PBEsol gives barium disulfide in I4/mcm, no. 140 a lowest optical phonon at the zone centre (negative if imaginary) of -36.41 cm⁻¹. PET-MAD-S 1.6 (machine-learned potential) gives TaWGeSi3 in P4mm, no. 99 a shear modulus (Hill average) of 156.1 GPa, a Young's modulus (Hill average) of 361.3 GPa, an elastic constant C11 of 311.5 GPa, an elastic constant C12 of 105.1 GPa, an elastic constant C13 of 80.01 GPa and an elastic constant C33 of 436.9 GPa. HSE06 predicts that TaPd in Pmma (remark: without LO-TO splitting) has a top optical phonon of 197 cm⁻¹. PET-OMat-S (machine-learned potential) predicts that Ca3Fe2CuO6 in C2/m has a volume of 12.5 Å³ per atom. rVV10 gives Mg2MnI6 in C2/m, no. 12 (with the lattice vectors of Mg2CaI6) (remark: without LO-TO splitting) a top optical phonon of 222 cm⁻¹. HSE06 gives Rb2LiRhBr6 in P-3m1, no. 164 a volume of 31.4 Å³ per atom. B3LYP gives monoclinic WO3 in P21/c a lowest optical phonon at the zone centre (negative if imaginary) of 35.38 cm⁻¹. mTASK gives cadmium cyanamide in R-3m, no. 166 (under uniaxial strain of +0.75% in the [11-20] direction) a theoretical smallest direct gap of 4.274 eV.